First-principles data

[r²SCAN] PbZrN₂ (I4̄2d, tetragonal), lattice fixed to that of BaZrN₂: mean distance to the nearest neighbour = 2.259 Å, mean distance from the Pb site to its 4 nearest neighbours = 2.718 Å
[PBEsol+D3(BJ)] Ga₃AlN₃P (Ima2, orthorhombic) (remark: doubtful: it includes the strain energy of another functional's geometry): energy relative to the R3m order = 21.34 meV/atom
[PET-OMat-S (machine-learned potential)] ZnHg₂S₂Se (Cmc2₁, orthorhombic): energy of formation = -0.34 eV/atom
[r²SCAN] MnFe₄Pt₂Ni (P2/m, monoclinic), Pmmm-ordered: volume = 13.2 Å³/atom
[GGA-PBEsol] zircon-type LuVO₄, -1.5% equibiaxial strain in (001) (remark: doubtful): hole mass (harmonic mean over directions) = 6.566 m_e
[HSE06+D3(BJ)] ZrTe₂ (P6₃mc, hexagonal), uniaxial [112̄0] strain of +1.2%: calculated band gap = 0.00 eV
[LDA] Pb₂MgZnTe₄ (Pm, monoclinic): calculated smallest direct gap = 1.484 eV
[HISS] Y₄Au₄SiGe₃ (Cm, monoclinic): density of states within about 0.4 eV of the Fermi level = 0.331 states/eV per atom
[optPBE-vdW] Zn2SbNi3O8 (R-3m) (remark: not the ground state): density of states within about 0.4 eV of the Fermi level = 0.228 states/eV per atom, spin polarisation near the Fermi level = 88.82 %, largest spin moment on one atom = 1.298 μB
[r²SCAN] VAg₅ (P2/m, monoclinic), under 1.5 GPa: longest distance from V to its first shell of neighbours = 2.894 Å, change in volume = -1.391 %
[HSE06] CsHgInF6 (P312): mean electron mass = 0.71 m_e
[LAK] TaNbWMo (Cmmm, orthorhombic) (remark: doubtful: it includes the strain energy of another functional's geometry): energy relative to the P4mm order = 0.848 meV/atom
[rev-vdW-DF2] S (C2/m): hole mass (harmonic mean over directions) = 0.794 m_e
[GGA-PBEsol] NiW₃ (Fm3̄m, cubic): energy of formation = 0.26 eV/atom
[WC] ScTaRuIn (P4mm, tetragonal): density of states within about 0.2 eV of the Fermi level = 0.809 states/eV per atom, mean Fermi velocity = 2.212 10⁵ m/s
[MACE-MPA-0 (machine-learned potential)] Nb₃HfO₈ (Pmmm, orthorhombic): lowest optical phonon at the zone centre (negative if imaginary) = 34.21 cm⁻¹
[GGA-PBEsol] Co₂PtNi (Amm2, orthorhombic): largest spin moment on one atom = 1.894 μB
[MACE-MPA-0 (machine-learned potential)] ordered Cd₀.₂₅Zn₀.₇₅O (P4̄m2, tetragonal) (remark: without LO-TO splitting): top optical phonon = 510 cm-1
[MACE-MPA-0 (machine-learned potential)] NaCdBr₃ (R3̄, rhombohedral): energy of formation = -1.29 eV/atom
[r2SCAN-L] PdNiCuSn (Pmmm, orthorhombic), sheared by +1.2% between the [001] and [010] axes: density of states within about 0.2 eV of the Fermi level = 0.446 states/eV per atom, mean Fermi velocity = 5.791 10⁵ m/s, energy relative to the unstrained cell = 0.329 meV/atom, shear stress = 0.622 GPa
[r2SCAN-L] BaMn2Al2 (I4/mmm), on the lattice of BaMn2Sn2: net moment = 0.00 μB/atom
[vdW-DF2] CsNaZnS2 (C2/c): mean electron mass = 0.25 m_e
[r2SCAN+D3(BJ)] LaClAt₂ (R3m, rhombohedral), +2% equibiaxial strain in (0001): hole mass (harmonic mean over directions) = 0.533 m_e, energy relative to the unstrained cell = 7.229 meV/atom, mean in-plane stress, positive in tension = 1.485 GPa
[GFN1-xTB (tight binding)] ordered AlP₀.₆As₀.₄ (C2, monoclinic) (remark: without LO-TO splitting): top optical phonon = 406 cm-1
[HSE06+D3(BJ)] ZrPoTe (P63mc): calculated band gap = 0.00 eV
[HSE06] HgSnSeTe (Amm2) (remark: doubtful: it includes the strain energy of another functional's geometry): energy of formation = -0.13 eV/atom
[r²SCAN] CoPd4In (Cmmm): bulk modulus = 161 GPa
[r²SCAN] Sc4RuAg3 (P4/mmm): density of states within about 0.2 eV of the Fermi level = 0.678 states/eV per atom, shear modulus (Hill average) = 38.08 GPa, Young's modulus (Hill average) = 101.3 GPa, elastic constant C11 = 158.7 GPa, elastic constant C12 = 66.83 GPa, elastic constant C13 = 82.14 GPa
[GGA-PBEsol] InAlPAs (Pmm2): calculated band gap = 1.03 eV
[r²SCAN] Sn₄SSeTe₂ (P4/mmm, tetragonal), lattice fixed to that of Ge₄SSeTe₂: density of states within about 0.2 eV of the Fermi level = 0.125 states/eV per atom
[PET-OMat-S (machine-learned potential)] MgIrRhAl (F4̄3m, cubic), +1% equibiaxial strain in (001): energy relative to the unstrained cell = 2.647 meV/atom, mean in-plane stress, positive in tension = 3.005 GPa
[PET-OMAD-S (machine-learned potential)] Hf2S2SeTe (Pm) (remark: doubtful: it includes the strain energy of another functional's geometry): energy of formation = -1.18 eV/atom